ordered Si2Se2.5S0.5 [C2/m] by GGA-PBEsol → energy of formation -0.2 eV per atom
Cu5Mg [P-62m] by MACE-MPA-0 (machine-learned potential) → energy of formation 0.0 eV per atom
zinc-blende HgSe [F-43m] by MACE-MPA-0+D3(BJ) (machine-learned potential) → energy of formation -0.2 eV per atom [measured: formation enthalpy = -57 kJ/mol (α, 298.15 K, third-law evaluation, uncertainty 20, torsion-effusion vapour pressure)]
TeOBr4 [I4/m] by optPBE-vdW → energy of formation -0.5 eV per atom
CuFeLa2Ge2 [P-6m2] by PET-OMat-S (machine-learned potential) → energy of formation -0.5 eV per atom
LiCd2AlTe4 [I-42m] by LDA (remark: doubtful: it includes the strain energy of another functional's geometry) → energy of formation -0.5 eV per atom
K3NiO2 [P42/mnm] by WC (remark: doubtful: it includes the strain energy of another functional's geometry) → energy of formation -1.0 eV per atom
PbSiGe2 [Amm2] by HSE (remark: doubtful: it includes the strain energy of another functional's geometry) → energy of formation 0.2 eV per atom
Fe2V3 [P4/mmm] by GGA-PBEsol → energy of formation -0.1 eV per atom
WNb11 [Immm] by PET-MAD-S 1.6 (machine-learned potential) → energy of formation 0.0 eV per atom
SrH2F4 [Fddd] by r²SCAN → energy of formation -2.8 eV per atom
Sn2ZrS6 [P-31m] by HSE (remark: doubtful: it includes the strain energy of another functional's geometry) → energy of formation -0.8 eV per atom
Nb2P3 [C2/m] by GGA-PBEsol → energy of formation -0.7 eV per atom
Ga3ZnCo4 [R-3m] by HSE → energy of formation 0.0 eV per atom
Al3In3PSb5 [Pmm2] by GGA-PBEsol → energy of formation 0.1 eV per atom
La2Hg6SiGe [Amm2] by r²SCAN → energy of formation -0.3 eV per atom